DFT results

We ran DFT-HSE06 on Ti on the Si site complexed with a Si-on-N antisite defect in beta-Si3N4 [P6_3/m] (charge +3, spin 1, on the N site with 3 Si at a mean 1.74 Å, about Cs symmetry, nucleus: Si with 4 N at 1.67 to 1.88 Å and 1 Si at 2.50 Å, 2.95 Å from the atom with the most spin) (remark: the isotropic part lacks core polarization) and found that its ²⁹Si HFC Axx (principal value of smallest magnitude) is -3.34 MHz, its ²⁹Si hyperfine parameter A2 (principal values ordered by magnitude) is -3.34 MHz and its largest-magnitude principal value of the ²⁹Si hyperfine tensor is -4.60 MHz.
We ran DFT-HSE06 on Mn on Si's site in Si2N2O [Cmc21] (charge 0, spin 3/2, about C1 symmetry, nucleus: Si with 1 O at 1.62 Å and 3 N at 1.72 to 1.73 Å, 2.97 Å from the atom with the most spin) (remark: the isotropic part lacks core polarization) and found that its ²⁹Si HFC Axx (principal value of smallest magnitude) is -6.07 MHz, its ²⁹Si hyperfine parameter A2 (principal values ordered by magnitude) is -6.36 MHz and its largest-magnitude principal value of the ²⁹Si hyperfine tensor is -8.82 MHz.
When Mg on the Si site complexed with B on the C site in 4H-SiC (4H polytype, charge 0, spin 1/2, on the hexagonal site of Si and the quasi-cubic site of C, about C1 symmetry, nucleus: Si with 4 C at 1.86 to 1.88 Å, 1.86 Å from the atom with the most spin) is calculated with DFT-HSE06 (remark: this charge is never the stable one; the isotropic part lacks core polarization), the ²⁹Si HFC Axx (principal value of smallest magnitude) is 24.0 MHz, the ²⁹Si hyperfine parameter A2 (principal values ordered by magnitude) is 24.5 MHz and the largest-magnitude principal value of the ²⁹Si hyperfine tensor is 25.9 MHz.